- gold(III) oxide chloride (space group #148), point defect H<sub>i</sub>: r²SCAN+rVV10, against HSE06's band edges depth of the defect's deepest level from the nearer band edge 0.65 eV, donor ionisation energy (E<sub>C</sub> − E<sub>D</sub>) 0.65 eV, formation energy of interstitial H⁺ with the Fermi level at the valence band maximum -1.55 eV
- ZrMoO<sub>5</sub> (space group #15), point defect V<sub>O</sub>: r²SCAN, against HSE06's band edges depth of the defect's deepest level from the nearer band edge 0.96 eV
- K<sub>3</sub>InAs<sub>2</sub> (space group #72), point defect H<sub>i</sub>: r²SCAN+rVV10, against HSE06's band edges depth of the defect's deepest level from the nearer band edge 0.26 eV, donor ionisation energy (E<sub>C</sub> − E<sub>D</sub>) 0.26 eV, acceptor transition level relative to the valence band maximum 1.03 eV, formation energy of interstitial H⁺ with the Fermi level at the valence band maximum 0.23 eV
- beta-stannous sulfide, point defect Al<sub>i</sub>: r²SCAN+rVV10, against HSE06's band edges depth of the defect's deepest level from the nearer band edge 0.22 eV
- Ag2CdSnSe2S2 (space group C2), interstitial H: a hydrogen-like model (on r²SCAN+rVV10's band mass) (remark: a hydrogen-like estimate) depth of the defect's deepest level from the nearer band edge 0.01 eV, donor ionisation energy (E<sub>C</sub> − E<sub>D</sub>) 0.01 eV
- Ga<sub>4</sub>SnO<sub>8</sub> (space group #12), point defect Ga<sub>i</sub>: r²SCAN, against HSE06's band edges depth of the defect's deepest level from the nearer band edge 2.01 eV
- TeSe (space group #1), point defect H<sub>i</sub>: r²SCAN+rVV10, against HSE06's band edges depth of the defect's deepest level from the nearer band edge 0.29 eV, donor ionisation energy (E<sub>C</sub> − E<sub>D</sub>) 0.29 eV, acceptor transition level relative to the valence band maximum 0.73 eV, formation energy of interstitial H⁺ with the Fermi level at the valence band maximum 0.92 eV
- LN-type zinc tin trioxide, point defect Mg<sub>i</sub>: a hydrogen-like model (on r²SCAN's band mass) (remark: a hydrogen-like estimate) depth of the defect's deepest level from the nearer band edge 0.05 eV
- 4H-carborundum, point defect B<sub>Si</sub>: a hydrogen-like model (on r²SCAN's band mass) (remark: a hydrogen-like estimate) depth of the defect's deepest level from the nearer band edge 0.16 eV, acceptor transition level relative to the valence band maximum 0.16 eV
- Y<sub>4</sub>C<sub>7</sub> (space group #14), point defect Fe<sub>i</sub>: r²SCAN, against HSE06's band edges depth of the defect's deepest level from the nearer band edge 0.15 eV
- Zn4Te3Se (space group P-43m), Sb on Te's site: r²SCAN+rVV10, against HSE06's band edges depth of the defect's deepest level from the nearer band edge 0.50 eV, acceptor transition level relative to the valence band maximum 0.50 eV
- ordered In<sub>0.5</sub>GaAl<sub>0.5</sub>O<sub>3</sub> (space group #15), point defect Ag<sub>i</sub>: r²SCAN, against HSE06's band edges depth of the defect's deepest level from the nearer band edge 0.75 eV
- Ga<sub>7</sub>Te<sub>10</sub> (space group #155), point defect H<sub>i</sub>: r²SCAN+rVV10, against HSE06's band edges depth of the defect's deepest level from the nearer band edge 0.54 eV, donor ionisation energy (E<sub>C</sub> − E<sub>D</sub>) 0.54 eV, acceptor transition level relative to the valence band maximum 1.05 eV, formation energy of interstitial H⁺ with the Fermi level at the valence band maximum 0.57 eV
- MgIn<sub>2</sub>SnAs<sub>4</sub> (space group #121), point defect H<sub>i</sub>: a hydrogen-like model (on r²SCAN+rVV10's band mass) (remark: a hydrogen-like estimate) depth of the defect's deepest level from the nearer band edge 0.01 eV, donor ionisation energy (E<sub>C</sub> − E<sub>D</sub>) 0.01 eV
- Ag<sub>2</sub>HgGeTeSe<sub>3</sub> (space group #8), point defect Co<sub>i</sub>: r²SCAN+rVV10, against HSE06's band edges depth of the defect's deepest level from the nearer band edge 0.07 eV
- Zn<sub>6</sub>VO<sub>4</sub>(PO<sub>4</sub>)<sub>3</sub> (space group #1), point defect Li<sub>Zn</sub>: r²SCAN, against HSE06's band edges depth of the defect's deepest level from the nearer band edge 1.72 eV, acceptor transition level relative to the valence band maximum 1.72 eV, classical barrier for nonradiative carrier capture 1.00 eV, acceptor-related photoluminescence band maximum ħω_max 2.22 eV
- dizinc titanate (space group #95), point defect Ti<sub>i</sub>: r²SCAN, against HSE06's band edges depth of the defect's deepest level from the nearer band edge 1.26 eV
- ordered Zr<sub>0.75</sub>Ti<sub>0.25</sub>O<sub>2</sub> (space group #121), point defect Mg<sub>i</sub>: r²SCAN, against HSE06's band edges depth of the defect's deepest level from the nearer band edge 1.11 eV
- RbBa<sub>2</sub>Bi<sub>5</sub> (space group #36), point defect H<sub>i</sub>: r²SCAN+rVV10, against HSE06's band edges depth of the defect's deepest level from the nearer band edge 0.06 eV, donor ionisation energy (E<sub>C</sub> − E<sub>D</sub>) 0.21 eV, acceptor transition level relative to the valence band maximum 0.06 eV, formation energy of interstitial H⁺ with the Fermi level at the valence band maximum 1.35 eV
- Ag<sub>2</sub>CdSiTeSe<sub>3</sub> (space group #8), point defect Sb<sub>Te</sub>: r²SCAN+rVV10, against HSE06's band edges depth of the defect's deepest level from the nearer band edge 0.40 eV, donor ionisation energy (E<sub>C</sub> − E<sub>D</sub>) 1.11 eV, dopant acceptor ionisation energy from the valence-band edge 0.81 eV
- triclinic bismuth orthoniobate, point defect Bi<sub>i</sub>: r²SCAN, against HSE06's band edges depth of the defect's deepest level from the nearer band edge 1.16 eV
- ordered Hg<sub>0.5</sub>Cd<sub>0.5</sub>O (space group #12), vanadium-on-Cd substitution: r²SCAN, against HSE06's band edges depth of the defect's deepest level from the nearer band edge 0.66 eV
- monoclinic gallia, point defect Ag<sub>i</sub>: r²SCAN, against HSE06's band edges depth of the defect's deepest level from the nearer band edge 1.16 eV
- Sr<sub>3</sub>Ga<sub>3</sub>SbSi<sub>2</sub>O<sub>14</sub> (space group #150), point defect Ga<sub>i</sub>: r²SCAN, against HSE06's band edges depth of the defect's deepest level from the nearer band edge 2.41 eV